First-principles data

Task: estimate the DFT-PBEsol result for a 5-atom Sn cluster on the clean TiSi2 (C54) (001) surface (not reacted with the substrate) (remark: the same calculation in r2SCAN+rVV10 missed its lab check; rests on an intact structure that is metastable against reacting with the surface; the thin slab distorts; the surface is metastable, as it has a lower form).
Answer: total energy difference, heaped or upright configuration minus flat-lying configuration 1.31 eV

Task: estimate the r2SCAN+rVV10 result for a 4-atom Au cluster on the bare RuAl(110) surface (not reacted with the substrate) (remark: this method missed its lab check; a larger cell may hold a lower, longer shape; the program warned about an electronic state; the slab's magnetism may be an artefact).
Answer: total energy difference, heaped or upright configuration minus flat-lying configuration 0.73 eV

Q: What does r2SCAN+rVV10 give for Fe5 cluster adsorbed on monolayer MoSe2 (not reacted with the substrate) (remark: this method missed its lab check; the flat form isn't level)?
A: The total energy difference, heaped or upright configuration minus flat-lying configuration is -0.28 eV.

Q: What does r2SCAN+rVV10 give for 6-atom Pd cluster on the Rh(111) surface (not reacted with the substrate) (remark: this method missed its lab check; a larger cell may hold a lower, longer shape; the program warned about an electronic state; the slab's magnetism may be an artefact)?
A: The total energy difference, heaped or upright configuration minus flat-lying configuration is 1.14 eV.

Q: What does r2SCAN+rVV10 give for a 3-atom Re cluster on bare TaC(100) (unreacted with the surface) (remark: this method missed its lab check)?
A: The total energy difference, heaped or upright configuration minus flat-lying configuration is 2.58 eV.

Q: What does r2SCAN+rVV10 give for 6-atom Au nanocluster on bare Si-Co-Si-terminated CoSi2(111) (not reacted with the substrate) (remark: this method missed its lab check; the heaped form may be barely stable, or a saddle)?
A: The total energy difference, heaped or upright configuration minus flat-lying configuration is 0.42 eV.

Q: What does RPBE give for a 3-atom Au cluster on TiN(111), with a full layer of F in the places of the next N (unreacted with the surface) (remark: the same calculation in r2SCAN+rVV10 missed its lab check; rests on an intact structure that is metastable against reacting with the surface; an idealized termination)?
A: The total energy difference, heaped or upright configuration minus flat-lying configuration is 0.28 eV.

Q: What does r2SCAN+rVV10 give for 6-atom Re cluster on the Ag(111) surface (not reacted with the substrate) (remark: this method missed its lab check)?
A: The total energy difference, heaped or upright configuration minus flat-lying configuration is -1.14 eV.